Q: What does RPBE//r²SCAN+rVV10 give for the reaction N-H* + Ge(NMe2)4 → N-Ge(NMe2)3* + HNMe2 (first ligand exchange) on NH2/NH-terminated β-Si3N4(0001) (6.0 and 6.0 nm⁻², respectively) (lateral cell size 1.50 nm²) (remark: r2SCAN+rVV10 missed its lab check on barriers)?
A: The activation energy Ea measured from the adsorbed state is 2.91 eV, the transition-state energy relative to the separated reactants is 3.32 eV, the reverse activation barrier Ea,r with respect to the adsorbed products is 2.25 eV and the overall energy barrier including desorption (largest rise from any state to a subsequent one) is 3.32 eV.

Task: estimate the rev-vdW-DF2//r²SCAN+rVV10 result for the reaction O-SiH3* + AcOH → O-SiH2(OAc)* + H2 (co-reactant's ligand exchange; following O-H* + SiH3(NiPr2) → O-SiH3* + HNiPr2; the grafted Si is bonded to one O of the surface) on SiO2(101) (α-cristobalite, 4.9 single silanols/nm²) (lateral cell size 1.63 nm²) (remark: r2SCAN+rVV10 missed its lab check on barriers).
Answer: activation energy Ea measured from the adsorbed state 1.06 eV, transition-state energy relative to the separated reactants 0.24 eV and reverse activation barrier Ea,r with respect to the adsorbed products 1.37 eV

Q: What does r²SCAN+rVV10 give for the reaction Si-N + HCl → Si-Cl + H-N of one molecule with one Si-N bond in amorphous Hf2Si2O5N2 (at one 1.75 Å bond picked for a low transition state, with the attacked Si bonded to 2 O and 2 N, and the leaving N to 3 Si at angles of 110° and 120° to the bond) (remark: barely checked against measurements; a learned potential made the glass; other bonds change too; probably about 0.2 eV too low, to judge by coupled cluster on molecules; the search is unsure in glasses with a metal; includes the molecule's move from another atom, where it may react more easily; the attacked bond doesn't fully break; a higher saddle may lie on the way)?
A: The energy barrier relative to the most stable pre-reaction complex at the bond is 0.50 eV.

Q: What does RPBE//r²SCAN+rVV10 give for the reaction Si-H* + SiMe3(NHSiMe3) → Si-NHSiMe3* + SiHMe3 (ligand's swap with surface hydrogen) on 2×1-reconstructed Si(100) surface with each dimer atom capped by a single hydrogen atom (lateral cell size 1.18 nm²) (remark: not checked against measurements)?
A: The activation energy Ea measured from the adsorbed state is 2.90 eV, the transition-state energy relative to the separated reactants is 3.28 eV, the reverse activation barrier Ea,r with respect to the adsorbed products is 2.53 eV and the overall energy barrier including desorption (largest rise from any state to a subsequent one) is 3.28 eV.

Task: estimate the HSE06-D3(BJ)//r²SCAN+rVV10 result for the etch step (*Ge)(*GeH)Ge(OH)2 + H2O(g) → (*Ge)Ge(OH)3 + *GeH2 (H2O breaking the Ge-Ge chain bond; once the site has reacted with 1 H2O) on slab of Ge(110) whose top-layer atoms are each capped with one H (1.36 nm² slab model) (remark: r2SCAN+rVV10 missed its lab check on barriers).
Answer: Ea (from the adsorbed state) 1.85 eV, transition-state energy relative to the separated reactants 1.39 eV and reverse barrier 0.81 eV

Q: What does rev-vdW-DF2 on r²SCAN+rVV10 geometries give for the reaction Nb-O + NH3 → Nb-NH2 + H-O of one molecule with one Nb-O bond in amorphous Nb2O5 (at one 1.86 Å bond picked for a low product, with the attacked Nb bonded to 5 O, and the leaving O to 2 Nb at an angle of 110° to the bond) (remark: barely checked against measurements; a learned potential made the glass; other bonds change too; probably about 0.2 eV too low, to judge by coupled cluster on molecules; the search is unsure in glasses with a metal; the attacked bond doesn't fully break)?
A: The energy barrier relative to the most stable pre-reaction complex at the bond is 1.05 eV.

Task: estimate the rev-vdW-DF2//r²SCAN+rVV10 result for the etch step *RuO2 + *Cl → RuO2Cl(g) (the Ru is an adatom, and takes Cl from the terrace) on Ru(10-10) with 1.1 Cl per nm² on its terrace (0.92 nm² cell) (remark: not checked against measurements; its electronic state is in doubt; r2SCAN+rVV10's magnetism here may be an artefact).
Answer: reaction barrier 0.53 eV and reverse barrier height referenced to the adsorbed products 0.06 eV

Q: What does r²SCAN on r²SCAN+rVV10 geometries give for the reaction Y-O + H2 → Y-H + H-O of one molecule with one Y-O bond in amorphous Y2O3 (at the bond with the lowest transition state found) (remark: barely checked against measurements; a learned potential made the glass; probably about 0.2 eV too low, to judge by coupled cluster on molecules; the search is unsure in glasses with a metal; the molecule may have easier ways to react; includes the molecule's move from another atom, where it may react more easily)?
A: The energy barrier relative to the most stable pre-reaction complex at the bond is 0.09 eV.